First-principles data

compound & case & theory & Al-Br distance in the product between the atoms that were meant to bond [Å] \\
\hline
NH$_{2}$/H-terminated AlN(10$\bar{1}$0) (one NH$_{2}$ per surface Al, one H per surface N) & etch step *Al + *NH2 + HBr(g) → *Al-Br + NH3(g) (HBr turning NH2 into NH3), lateral cell size: 0.93 nm² & r²SCAN+rVV10 & 3.88 \\